DFT results

a-HfO2 surface, F surface density 6.7 nm⁻², etch step *HfF4 + HF(g) → *HfF4-F + H (on 1 O) (HF splitting its H-F bond), site with one Hf atom initially bonded to three O (1.96, 2.03, 2.03 Å) and four F (2.16, 2.18, 2.25, 2.43 Å), 1.19 nm² surface cell by ωB97M-V//r²SCAN+rVV10 (remark: not checked against measurements; one patch of a glass that a learned potential made; one site of one small amorphous model; other bonds change too; the product isn't quite the equation's; the surface is metastable, as it has a lower form) => reaction energy (from the separated reactants to the product) -0.96 eV
second transition state in the aqueous oxidation of the Si-Si bond of SiH2(OH)-Si(SiH3)2GeH3 (a cluster model of SiGe) by peracetic acid, 3 further explicit waters, etchant at 1 mol/L, multistep oxidation; at this point: Si-O forms, Si-Si breaks and O-O breaks by B3LYP-D4/C-PCM => Si-Si distance (bond to the leaving group) 2.429 Å, magnitude of the imaginary frequency 360 cm-1
bare amorphous InGaZnO4, O atom (bonded to C, and to Zn of the surface) of intact adsorbed HCOOH, coverage 0.86 per nm² by r²SCAN ΔSCF on r²SCAN+rVV10 geometries (remark: its lab check passed, but had no case like this; one small patch, and a learned potential made the glass; at best metastable, as a reacted form is lower) => initial-state part of the O 1s shift (relative to the substrate's own line) 1.46 eV
the gas-phase dissociative electron attachment e⁻ + TaCl5(OH2) → TaCl4(OH2) + Cl⁻ by B2GP-PLYP-D3(BJ)//ωB97X-D3(BJ) (remark: not checked against measurements) => thermochemical threshold energy at 0 K 0.26 eV
symmetric [1-210] tilt GB on the (30-34) plane in hcp Re by r2SCAN meta-GGA (remark: not checked against measurements) => work of cleaving the perfect crystal on the boundary's planes 7.23 J/m²
zinc-blende SiGe [F-43m], B on Ge's site next to a vacancy of Si, an ordered alloy, charge 0, spin 1/2, about Cs symmetry, nucleus: Ge with 3 Si at 2.39 to 2.40 Å, with the most spin by r²SCAN on HSE06 geometries (remark: the isotropic part lacks core polarization) => isotropic ⁷³Ge hyperfine coupling a -141 MHz, axial ⁷³Ge hyperfine coupling b (A∥ = a + 2b) -20.1 MHz
interstitial O near the interface of amorphous HfO2 on amorphous InGaZnO4, 0.5 Å into the amorphous HfO2 from interface 1, bonded to 1 O + 1 Zn at charge +2, bonded to 1 Hf + 1 In + 1 Zn at charge -2 by HSE06 hybrid DFT (remark: one site in one model; its depth differs with its charge; this method missed its lab check) => transition level above valence band of amorphous InGaZnO4 (+1/0) 1.02 eV, transition level below conduction band of amorphous InGaZnO4 (+1/0) 1.60 eV, transition level above valence band of amorphous HfO2 (+1/0) 0.75 eV, transition level below conduction band of amorphous HfO2 (+1/0) 4.81 eV
the transition state of the gas-phase reaction Si(CH3)3(NHSi(CH3)3) + SiH(OSiH3)3 → Si(CH3)3(Si(OSiH3)3) + Si(CH3)3(NH2), singlet path; second reactant: a molecular model of a hydride; surface modeled: silica by ωB97X-D3(BJ) => Si-N distance (breaking bond) 1.89 Å, Si-N Mayer bond order (breaking bond) 0.75, H-Si distance (breaking bond) 2.43 Å, H-Si Mayer bond order (breaking bond) 0.14, Si-Si distance (forming bond) 3.07 Å, Si-Si Mayer bond order (forming bond) 0.32